When InSe: monolayer InSe with 2 O and 1 H added, and 1 In and 1 Se removed, structure df2f15 is calculated with PBEsol, the energy relative to the starting structure is -0.49 eV.
When HfO2: polar orthorhombic HfO2 with 3 Si and 1 H added, and 3 Hf removed, in charge state −1, structure bd13cf is calculated with r²SCAN, the energy relative to the starting structure is -2.24 eV.
When Si: the Si(001) surface with 2 B, 1 Si and 3 H added, structure b9bfcc is calculated with PBEsol, the energy relative to the starting structure is -0.71 eV.
We ran PBEsol on Cu: the Cu(111) surface with 2 C and 3 O added, structure 5b64f4 and found that its energy relative to the starting structure is -0.90 eV.
We ran PBEsol on SiO2: α-quartz with 1 F, 2 Ge and 2 O added, and 2 Si removed, in charge state −1, structure 92a6ec and found that its energy relative to the starting structure is -2.56 eV.
When Ge: germanium with 2 N and 1 Si added, in charge state +2, structure 439f58 is calculated with PBEsol, the energy relative to the starting structure is -0.88 eV.
We ran PBEsol on TiN: the TiN(001) surface with 1 N, 1 Si and 1 Ti added, structure 2f2491 and found that its energy relative to the starting structure is -3.84 eV.
We ran PBEsol on ZrO2: monoclinic ZrO2 with 1 C and 2 Y added, and 2 Zr removed, structure d07d5f and found that its energy relative to the starting structure is -0.96 eV.
When SiC: 4H-SiC with 2 C and 1 O added, and 1 Si removed, in charge state −1, structure c80c43 is calculated with r²SCAN, the energy relative to the starting structure is -15.66 eV.
We ran PBEsol on MoSe2: monolayer MoSe2 with 1 C, 1 O and 1 H added, and 1 Se removed, structure 1d3a27 and found that its energy relative to the starting structure is 2.31 eV.
We ran PBEsol on In2O3: In2O3 with 2 Ga, 1 O and 1 Si added, and 3 In removed, in charge state −1, structure e041eb and found that its energy relative to the starting structure is -0.46 eV.
We ran PBEsol on Al2O3: α-Al2O3 with 1 Ga and 1 O added, and 1 Al removed, structure 8a6139 and found that its energy relative to the starting structure is -0.23 eV.
We ran PBEsol on MoS2: monolayer MoS2 with 2 O and 1 H added, and 1 Mo removed, structure 61dc05 and found that its energy relative to the starting structure is -3.84 eV.
We ran PBEsol on MgO: MgO with 2 B and 1 H added, and 3 Mg removed, in charge state −2, structure 2afc61 and found that its energy relative to the starting structure is 0.09 eV.
When C: diamond with 1 N, 2 Si and 1 H added, and 4 C removed, in charge state −1, structure 5073ae is calculated with PBEsol, the energy relative to the starting structure is 0.00 eV.
We ran PBEsol on GaN: GaN with 3 N removed, in charge state +2, structure 45a7e7 and found that its energy relative to the starting structure is -0.17 eV.
We ran r²SCAN on Ru: the Ru(0001) surface with 2 Cl and 1 Cu added, and 1 Ru removed, structure 4653f4 and found that its energy relative to the starting structure is -0.23 eV.
When BN: monolayer hexagonal BN with 3 Si added, structure 7e88e7 is calculated with r²SCAN, the energy relative to the starting structure is -8.01 eV.